Calculated properties

According to PET-OMat-S (machine-learned potential), the (110) face of Heusler TiFe$_{2}$Si (6.0 Å thick film) has a surface energy γ of 2.58 J/m2.